Simulation summary

formula & space group & theory & remark & average electron effective mass [m_0] \\
\hline
Ba$_2$SrZnS$_4$ & P2/m, No. 10 & r2SCAN+SOC & - & 0.26 \\
Al$_3$P$_2$As & I-4m2, No. 119 & r2SCAN+D4 & doubtful & 0.32 \\
CdAl4As4S & R3m & DFT-LDA & - & 0.12 \\
YScIn2N4 & R3m & r2SCAN meta-GGA & - & 0.43 \\
SnGe$_2$SiO$_8$ & Immm, No. 71 & DFT (PBEsol) & - & 0.26 \\
Li$_5$NI$_2$ & Immm, No. 71 & HSE06 hybrid DFT & - & 0.43 \\
HfSi$_3$C$_4$ & P-4m2, No. 115 & TASK & - & 0.34 \\
Ge4I3Br5 & Cm & GLLB-SC & - & 0.40 \\
Na$_2$HgSiSSe$_3$ & Cm, No. 8 & r2SCAN meta-GGA & - & 0.20 \\
IrPTe & P2$_1$3, No. 198 & DFT-LDA & - & 0.54 \\
Ba$_2$Ca$_2$ZnCdS$_6$ & Amm2, No. 38 & DFT (PBEsol) & - & 0.47 \\
InGaBP$_3$ & Imm2, No. 44 & DFT (PBEsol) & doubtful: the gap is so narrow that the bands may be inverted & 0.31 \\